Calculated properties

Compound, Symmetry, Functional, Formation energy per atom [eV per atom]
cubic Ag3Sn7, "Im-3m, no. 229", r2SCAN+rVV10, 0.2
monoclinic Ti2Ni4P3, "Pm, no. 6", r2SCAN+rVV10, -0.9
monoclinic In2Ta2O5, "P2_1/c, no. 14", r²SCAN, -2.3
monoclinic BaLaFeMoO6, "P2_1/m, no. 11", r2SCAN+U, -2.7